Task: estimate the hybrid DFT (HSE06) result for VPd in Pmma (+1.5% uniaxial strain along [100]).
Answer: calculated band gap 0.00 eV

Task: estimate the DFT (r2SCAN) result for cubic ZrNbMoCu in F-43m (in the ZrNbMoIr lattice).
Answer: calculated band gap 0.00 eV